DFT results

Formula; Functional; Remark; Migration barrier of the pair of substitutional S and a vacancy on Ag sites (along [001]) [eV]; Migration barrier of the pair of substitutional S and a vacancy on Ag sites (along [1-20]) [eV]; Migration barrier of the S interstitial or interstitialcy (along [001]) [eV]
grain boundary diffusion of S along the Σ5 (210)[001] symmetric tilt grain boundary in fcc Ag; DFT-PBEsol; "the same calculation in r2SCAN missed its lab check; may depend on the cell's width"; 0.62; 0.77; 0.61